First-principles data

| formula | system | method | remark | result |
|---|---|---|---|---|
| MIM structure with a monoclinic HfO2(010) dielectric and TiN(001) electrodes | mean line of the regular Ti atoms inside the electrode in a stack | r2SCAN ΔSCF | one small model of the interface; the stack has a lower, rebuilt form | XPS binding energy of Ti 2p3/2 with respect to the Fermi level, calibrated to a single experimental line 455.09 eV |
| TiSi2(001) (Strukturbericht C54, clean surface) | surface Ti atom (bonded to 8 Si, and to N of the adsorbate; 0.1 Å above the adsorbate-free surface's top heavy atom) beside intact adsorbed SiMe2(NMe2)2, adsorbed at an areal density of 0.64/nm² | PBEsol ΔSCF on r2SCAN+rVV10 geometries | its lab check passed, but had no case like this; the thin slab distorts; the surface is metastable, as it has a lower form; its calibration, in a metal, may not carry over | Fermi-referenced Ti 2p3/2 XPS binding energy calibrated to a single measured peak 454.05 eV |
| clean TiN(100) surface | surface Ti atom (bonded to 5 N, and to O of the adsorbate; level with the adsorbate-free surface's top heavy atom; one of 2 alike) beside intact adsorbed CO2, adsorbed at an areal density of 0.86/nm² | r2SCAN ΔSCF on r2SCAN+rVV10 geometries | its lab check passed, but had no case like this; its calibration, in a metal, may not carry over | Fermi-referenced Ti 2p3/2 XPS binding energy calibrated to a single measured peak 455.04 eV |
| hydroxylated α-Al2O3(0001) surface with 15.3 bridging OH groups per nm² | Ti atom (bonded to 4 Cl, and to 3 O of the surface) of intact adsorbed TiCl4, adsorbed at an areal density of 0.73/nm² | r2SCAN ΔSCF on r2SCAN+rVV10 geometries | its lab check passed, but had no case like this; its calibration, in a metal, may not carry over; less sure, as electrons probably drifted into a level that the hole pulls down; less sure for a transition metal in a compound | Ti 2p3/2 BE (vs. E_vac of the adsorbate-free surface, one-point calibration to experiment) 462.08 eV |
| amorphous Al2O3 between TiN(001) electrodes | Ti atom (bonded to 5 N at 2.03 to 2.19 Å and 1 O at 2.18 Å; in the electrode's outer plane) in a stack | r2SCAN ΔSCF | atoms' shifts narrowly missed their lab check; one small model of the interface; the stack has a lower, rebuilt form | XPS binding energy of Ti 2p3/2 with respect to the Fermi level, calibrated to a single experimental line 455.37 eV; Ti 2p chemical shift from the mean binding energy in the electrode interior 0.20 eV |
| clean RuAl(110) surface | Ti atom (bonded to 4 O, and to Ru of the surface) of intact adsorbed Ti(OMe)4, adsorbed at an areal density of 1.00/nm² | RPBE ΔSCF on r2SCAN+rVV10 geometries | its lab check passed, but had no case like this; its calibration, in a metal, may not carry over; less sure for a transition metal in a compound | Fermi-referenced Ti 2p3/2 XPS binding energy calibrated to a single measured peak 455.12 eV |
| TiN(001)/a-SiO2/TiN(001) stack with 1.7 extra O atoms per nm² | Ti atom (bonded to 5 N at 2.02 to 2.15 Å and 1 O at 2.49 Å; in the electrode's outer plane) in a stack | PBEsol ΔSCF on r2SCAN geometries | atoms' shifts narrowly missed their lab check; one small model of the interface | XPS binding energy of Ti 2p3/2 with respect to the Fermi level, calibrated to a single experimental line 455.78 eV; Ti 2p chemical shift from the mean binding energy in the electrode interior 0.23 eV; initial-state shift ΔEB of the Ti 2p level relative to its mean in the interior of the electrode 0.25 eV; Ti 2p final-state shift (screening part only) relative to the electrode-interior mean -0.02 eV |
| fluorinated anatase TiO2(001), with 4.7 terminal F per nm² | - | PBEsol ΔSCF on r2SCAN+rVV10 geometries | its lab check passed, but had no case like this; the real surface's full reconstruction is left out; its calibration, in a metal, may not carry over | Ti 2p3/2 core ionization energy at an interior site around 5 Å deep (from the vacuum level, calibrated to one experimental peak) 463.87 eV |